First-principles data

Formula & Symmetry & Case & Theory & Remark & Result \\
\hline
gaseous RuOCl & - & name: chlorooxoruthenium & CCSD(T)//ωB97X-D3(BJ) & not checked against measurements; a ground state's spin is unsure & adiabatic ionisation energy 8.93 eV; VEA 2.07 eV; EA_ad 2.49 eV \\
non-crystalline Si$_{3}$N$_{4}$ with 4.3 surface NH$_{2}$ and 4.3 surface NH per square nanometer & - & reaction N-H* + HfI4 → N-HfI3* + HI at a full inhibitor layer of acetic acid (bound by AcOH + NH2* → C2H3O2* + NH3; 4.3 per nm²), 1.16 nm² slab cell, gas phase at 10 Pa & transition-state theory on r2SCAN+rVV10 & not checked against measurements; its edge-sharing tetrahedra may be unusually reactive; one patch of a glass that a learned potential made; the slab has a lower form; with estimated vibrations & log10 of the net rate per site in s⁻¹ at 150 °C, ignoring competing reactions -7.8; log10 of the net rate per site in s⁻¹ at 250 °C, ignoring competing reactions -5.2; log10 of the net rate per site in s⁻¹ at 350 °C, ignoring competing reactions -4.8 \\
Ni/Si-terminated NiSi(111) with one Ni atom 1.7 Å below the surface replaced by F & - & indexed with b < a < c, F off-site after relaxation & BEEF-vdW on rescaled rev-vdW-DF2 geometries & the same calculation in rev-vdW-DF2 missed its lab check on pure metals; metastable, as the impurity lies over 1 eV lower away from the site & substitution energy with F referenced to HF(g) − ½ H$_{2}$(g) and Ni to ferromagnetic bulk Ni 3.05 eV; segregation energy relative to the equivalent site 4.0 Å below the surface (negative if this site is favored) -0.21 eV \\
α-Al2O3 & R-3c & Pd on Al's site, net spin 0 μB at charge +1 and 1 μB at charge 0 & HISS & such values missed their lab check & relaxation energy in charge state +1, from the equilibrium geometry of charge state 0 1.42 eV; S$_{HR}$ in charge state +1, from the geometry of charge state 0 18; effective phonon energy ħΩ in charge state +1, along the +1/0 configuration coordinate 70 meV; relaxation energy in charge state 0, from the equilibrium geometry of charge state +1 1.53 eV; S$_{HR}$ in charge state 0, from the geometry of charge state +1 21; effective phonon energy ħΩ in charge state 0, along the +1/0 configuration coordinate 67 meV \\
Nb–W pair (neutral atoms, isolated) & - & most stable electronic state found, E = 0 for the dissociated atoms & scalar-relativistic ωB97M-V & not checked against measurements & pair potential V(r) at r = 0.8 Å 607.8 eV; pair potential V(r) at r = 0.9 Å 360.1 eV; pair potential V(r) at r = 1 Å 214.2 eV \\
single Co adatom on monolayer WSe$_{2}$ & - & no reaction with the surface & HSE06+D3(BJ)//r2SCAN+rVV10 & the same calculation in r2SCAN+rVV10 missed its lab check & E$_{b}$ = E$_{slab}$ + E$_{atom}$ − E$_{slab}$+atom 0.87 eV \\
a free-standing (001) film of 2 cation layers cut from polar orthorhombic (Pca21) HfO2 & - & polar axis c, with 1 × (OH⁻ added on the positive face and H⁺ added on the negative face) per 26 Å² cell & r2SCAN+rVV10 & not checked against measurements & mean distance from OH to its 2 neighboring cations at the surface with negative polarization charge 2.18 angstrom; average Bader charge q$_{B}$ of OH bridging 2 cations on the negatively polarised face -0.67 e \\
gaseous ScCl3(NCMe)⁻ & - & doublet, anion of: (acetonitrile)trichloroscandium & ωB97X-D3(BJ) & - & Sc–Cl interatomic distance (central atom to ligand) 2.357 angstrom; r(Sc-N) 2.028 angstrom; minimum bond angle θ(Cl–Sc–Cl) 109 degrees; maximum bond angle θ(Cl-Sc-Cl) 112 degrees; Cl-Sc-N bond angle (min.) 108 degrees; largest Cl–Sc–N bond angle 109 degrees \\